Computed values

DFT (PBEsol) run on CrRbSe2 (space group R3m, No. 160), neutral selenium vacancy defect (VSe) (site 1 of 2), 28-site supercell finished: net spin moment of the cell = 23 μB, largest spin moment on one atom = 3.099 μB
MACE-MPA-0 (machine-learned potential) run on ordered Hf0.75Ti0.25TaSi (space group Amm2, No. 38) finished: shear modulus (Hill average) = 92.27 GPa, Young's modulus (Hill average) = 236.4 GPa, highest zone-centre vibration of the computed cell = 318.9 cm⁻¹, energy of mixing from TaTiSi and HfTaSi in the P4/mbm structure = 7.718 meV/atom, Poisson's ratio (Hill average) = 0.281, longitudinal speed of sound in a polycrystal = 5.116 km/s
MS-PBEl run on AuCu3-type Al3U, (111) face, thickness t = 9.7 Å (remark: not the ground state; doubtful) finished: work function = 3.5 eV
DFT (PBEsol) run on GaIn2ScO6 (space group R3, No. 146) finished: shear modulus (Hill average) = 70.13 GPa, Young's modulus (Hill average) = 186.2 GPa, elastic constant C11 = 304.5 GPa, elastic constant C12 = 161.5 GPa, elastic constant C13 = 119.2 GPa, elastic constant C33 = 239.8 GPa
DFT (r2SCAN) run on PbPdLa (space group P-62m, No. 189), (10-10) face, thickness t = 13.4 Å finished: density of states within about 0.2 eV of the Fermi level = 0.516 states/eV per atom
DFT (PBEsol) run on WAl2O6 (space group P-31m, No. 162), (11-20) face, thickness t = 9.5 Å finished: surface energy = 1.4 J/m²
r²SCANh run on Rb7Au5O2 (space group Immm) (remark: doubtful: a label or description may not fit the structure that was computed) finished: computed widest gap near the Fermi level = 0.580 eV, computed gap between filled and empty levels = 0.580 eV
MS0 run on GaY3N (space group Cmcm, No. 63), neutral yttrium vacancy defect (VY) (14-fold site), 30-site supercell finished: density of states within about 0.4 eV of the Fermi level = 0.620 states/eV per atom
r²SCAN-L run on VN (space group I41md, No. 109), lead replacing vanadium (Pb_V), 1-in-18 replacement (remark: doubtful: it includes the strain energy of another functional's geometry) finished: substitution energy = 8.8 eV
r²SCAN+D3(BJ)-ATM run on ordered CdS0.25Se0.75 (space group C2/m, No. 12), neutral hydrogen at an interstitial site (H_i), 32-site supercell finished: density of states within about 0.4 eV of the Fermi level = 0.070 states/eV per atom
DFT (r2SCAN) run on Al2BeSiN4 (space group I-42m, No. 121) finished: lattice constant a = 4.220 Å, lattice constant c = 8.446 Å
PET-MAD-S 1.6+D3(BJ) (machine-learned potential) run on Ca2MgSbBi (space group Cmc21, No. 36), neutral antimony vacancy defect (VSb), 30-atom supercell, referenced to the pure elements finished: formation energy = 3.8 eV
r²SCAN+D3(BJ) run on V2PtTe6, neutral tellurium vacancy defect (Va_Te) (next to 1 Pt and 2 V) in a sheet, 27-site supercell finished: density of states within about 0.4 eV of the Fermi level = 0.403 states/eV per atom, spin polarisation near the Fermi level = 51.56 %, largest spin moment on one atom = 1.896 μB
DFT (r2SCAN) run on Ag2Zn2Sn (space group P4/mbm), (100) surface, 11.8 Å film finished: surface energy = 0.5 J/m²
DFT (PBEsol) run on Ni3Pt2Co (space group P3m1, No. 156), (11-20) face, thickness t = 6.6 Å finished: work function = 4.9 eV
OFR2 run on IrRuMnNb (space group F-43m, No. 216) (remark: doubtful: it includes the strain energy of another functional's geometry) finished: formation energy = -0.3 eV per atom